First-principles data

formula; space group; system; functional; remark; result
NaLi₂LaBi₂; P3̄m1, no. 164; fixed NaLi₂LaSb₂ cell; DFT-PBEsol; doubtful: the gap is so narrow that the bands may be crossed or inverted; theoretical E_g^dir 0.757 eV
ordered Rb₀.₅Li₀.₅Br; Immm, no. 71; -; DFT-HSE06; -; theoretical E_g^dir 5.438 eV
BaGe₂O₃; Imma, no. 74; -; DFT-r2SCAN; -; theoretical E_g^dir 1.849 eV
In5Al2As5Sb2; R3m; -; PBEsol0; -; theoretical E_g^dir 0.498 eV
Rb₂Mg₂PBi; P4mm, no. 99; fixed K₂Mg₂PBi cell; DFT-HSE06; -; theoretical E_g^dir 1.589 eV
ScGaAl2N4; Cmmm; at 8 GPa; AM05; -; theoretical E_g^dir 2.191 eV
Zn₃Se₂Te; Imm2, no. 44; -; rSCAN; -; theoretical E_g^dir 1.552 eV
BeCd₃S₂Se₂; R3m, no. 160; +0.5% (101̄0) biaxial strain; BEEF-vdW; -; theoretical E_g^dir 0.752 eV
ordered ZnS₀.₈₇₅Se₀.₁₂₅; P3m1, no. 156; -; HSE12+SOC; -; theoretical E_g^dir 2.988 eV
KCd₂BO₃BrCl; R3, no. 146; -; DFT-HSE06; -; theoretical E_g^dir 4.719 eV
ordered MgSiP₁.₅As₀.₅; C2, no. 5; -; DFT-HSE06; -; theoretical E_g^dir 1.949 eV
2H-Si₀.₅Ge₀.₅; -; shear strain of +1.2% between the [112̄0] and [0001] directions; RS-DDH; -; theoretical E_g^dir 0.905 eV
SbNS₂Cl₆; Immm, no. 71; under an applied pressure of 1 GPa; HSE06+D3; -; theoretical E_g^dir 2.822 eV
KGaSe2; C2/c; +0.8% biaxial strain in the (001) plane; DFT-HSE06; -; theoretical E_g^dir 3.432 eV
ordered ZnS₀.₆Te₀.₄; C2, no. 5; uniaxially strained by +3% along [010]; DFT-HSE06; -; "theoretical E_g^dir 2.383 eV; elastic strain energy 3.448 meV per atom; uniaxial stress σ (positive in tension) 1.637 GPa"
BiTlF₆; R3̄, no. 148; -1.2% (101̄0) biaxial strain; DFT (LDA); -; theoretical E_g^dir 2.901 eV